Computed values

r2SCANh predicts that Cu2GaBTeSe3 in #1 (remark: doubtful: it includes the strain energy of another functional's geometry) has an energy relative to the composition-weighted average of Cu2GaBSe4 and Cu2GaBTe4 in their I-4 forms of 16.89 meV atom⁻¹.